Computed values

Task: estimate the PBEsol on HSE06 geometries result for palladium at the silicon position (PdSi) in β-Si3N4 (charge -1, spin 3/2, about Cs symmetry, nucleus: Pd with 4 N at 1.95 to 2.03 Å, part of the defect and with the most spin) (remark: transition-metal guests' couplings missed their lab check; the ground state is unsure; the orbital term is left out, and may be large).
Answer: dipolar ¹⁰⁵Pd hyperfine coupling constant T (A∥ = A_iso + 2T) -6.17 MHz